Calculated properties

| compound | symmetry | system | method | result |
|---|---|---|---|---|
| TiGaSi | Cmcm | - | GGA-PBEsol | density of states within about 0.2 eV of the Fermi level 0.510 states/eV per atom; shear modulus (Hill average) 92.25 GPa; Young's modulus (Hill average) 223.4 GPa; Drude plasma energy (mean over directions) 4.397 eV; resistivity times mean free path, ρλ (mean over directions) 13.02 10⁻¹⁶ Ω m²; Poisson's ratio (Hill average) 0.211 |
| Au₄Si | I4̄2m | -3% strain applied along the [110] axis | optB88-vdW | density of states within about 0.2 eV of the Fermi level 0.124 states/eV per atom; energy relative to the unstrained cell 1.427 meV/atom; uniaxial stress, positive in tension -1.148 GPa |